{"compound": "ZrTiSe4", "space_group": "P2/m", "system": "-0.75% biaxial strain in the (100) plane", "method": "PBE+D3(BJ)", "remark": "doubtful", "D(E) averaged from about 0.2 eV below to about 0.2 eV above EF [states/eV per atom]": 0.227}
{"compound": "CoZnO₂", "space_group": "P3m1", "system": "(0001) biaxial strain, ε∥ = +1.5%, ε⊥ = 0", "method": "PBE", "remark": "not the ground state; doubtful", "D(E) averaged from about 0.2 eV below to about 0.2 eV above EF [states/eV per atom]": 0.336, "spin polarization near EF [%]": -95.47}
{"compound": "CdPbAsCl", "space_group": "P3m1", "system": "at the lattice parameters of CdPbPCl", "method": "RPBE", "D(E) averaged from about 0.2 eV below to about 0.2 eV above EF [states/eV per atom]": 0.198}
{"compound": "Au₅Ga", "space_group": "R32", "method": "PBE", "D(E) averaged from about 0.2 eV below to about 0.2 eV above EF [states/eV per atom]": 0.326}
{"compound": "CoNiGeSi", "space_group": "Pmc2₁", "method": "rev-vdW-DF2", "D(E) averaged from about 0.2 eV below to about 0.2 eV above EF [states/eV per atom]": 0.336}
{"compound": "Hf₂SSe₂Te", "space_group": "Cm", "method": "LDA", "remark": "doubtful", "D(E) averaged from about 0.2 eV below to about 0.2 eV above EF [states/eV per atom]": 0.104}
{"compound": "CdGe2Te3", "space_group": "P-3m1", "method": "PW91", "remark": "doubtful", "D(E) averaged from about 0.2 eV below to about 0.2 eV above EF [states/eV per atom]": 0.098}
{"compound": "Na2InGa", "space_group": "F-43m", "method": "PBEsol", "D(E) averaged from about 0.2 eV below to about 0.2 eV above EF [states/eV per atom]": 0.216, "mean Fermi speed [10⁵ m/s]": 7.621, "GH [GPa]": 13.61, "VRH-averaged elastic modulus E [GPa]": 35.07, "elastic tensor component C11 [GPa]": 39.28, "elastic tensor component C12 [GPa]": 21.81}
{"compound": "FeCo", "space_group": "Pm3̄m", "system": "at the lattice parameters of TiCo", "method": "SCAN", "remark": "doubtful", "D(E) averaged from about 0.2 eV below to about 0.2 eV above EF [states/eV per atom]": 0.260, "mean Fermi speed [10⁵ m/s]": 8.106, "spin polarization near EF [%]": 13.29}
{"compound": "ZrNbTa2Si4", "space_group": "Pmmm", "method": "WC", "D(E) averaged from about 0.2 eV below to about 0.2 eV above EF [states/eV per atom]": 0.454}
{"compound": "CuO (cupric oxide)", "space_group": "P6₃mc", "method": "LDA (VWN)", "D(E) averaged from about 0.2 eV below to about 0.2 eV above EF [states/eV per atom]": 1.152, "mean Fermi speed [10⁵ m/s]": 2.235}
{"compound": "In₃N₂As", "space_group": "Imm2", "system": "(001) biaxial strain, ε∥ = +2%, ε⊥ = 0", "method": "PBEsol", "D(E) averaged from about 0.2 eV below to about 0.2 eV above EF [states/eV per atom]": 0.094, "ΔE vs. the undeformed cell [meV per atom]": 9.216, "mean in-plane normal stress in the tension-positive convention [GPa]": 3.899}
{"compound": "Hf₃Co₃GeSi₂", "space_group": "P6̄", "method": "WC", "D(E) averaged from about 0.2 eV below to about 0.2 eV above EF [states/eV per atom]": 0.654}
{"compound": "RuB₄ (ruthenium tetraboride)", "space_group": "Pnnm", "system": "+2.4% uniaxial strain parallel to [100]", "method": "TPSS", "D(E) averaged from about 0.2 eV below to about 0.2 eV above EF [states/eV per atom]": 0.276}
{"compound": "YMoSe3", "space_group": "P3m1", "method": "r2SCAN", "D(E) averaged from about 0.2 eV below to about 0.2 eV above EF [states/eV per atom]": 0.449, "spin polarization near EF [%]": -27.05, "maximum local spin moment [μ_B]": 1.732}
{"compound": "WNBr", "system": "sheet", "method": "PBE", "D(E) averaged from about 0.2 eV below to about 0.2 eV above EF [states/eV per atom]": 0.552}